First-principles data

compound & space group & case & functional & remark & formation energy E_f [eV] \\
\hline
Ca3Au8Sn3 & P-1 & point defect O_{i}^0, 28-atom cell, from the pure elements & optPBE-vdW & doubtful: it includes the strain energy of another functional's geometry & -2.53 \\
SrCaZn2As3 & P-1 & point defect Zn_{Ca}^0, 28-atom cell, from the pure elements & HSE06 hybrid DFT & doubtful: it includes the strain energy of another functional's geometry & 3.12 \\
Hf4Ru7Ge6 & Im-3m & neutral Ru-on-Hf antisite, 34-atom cell, from the pure elements & SG4 & doubtful: it includes the strain energy of another functional's geometry & 3.84 \\
TaW3Mo4 & Pmmm & point defect V_{W}^0 (site 1 of 2), 32-atom cell, from the pure elements & r2SCAN meta-GGA & - & 3.86 \\